First-principles data

formula	symmetry	theory	atomic volume [A^3/atom]
Li<sub>2</sub>BN<sub>2</sub>	I4/mmm	PBE	12.5